compound & functional & remark & ΔE_elec of reaction [eV] & Δ_rG at 200 °C, p_i = 1 bar for every gas [eV] & Δ_rG at 300 °C, p_i = 1 bar for every gas [eV] & Δ_rG at 400 °C, p_i = 1 bar for every gas [eV] \\
\hline
reaction MoCp(CO)2(NO)(g) + 14/5 CH3OH(g) → Mo(s) + 3/5 CpH(g) + 29/5 HCHO(g) + HCN(g) & rev-vdW-DF2 & this method missed its lab check, putting depositions too far uphill & 5.30 & 2.16 & 1.62 & 1.09 \\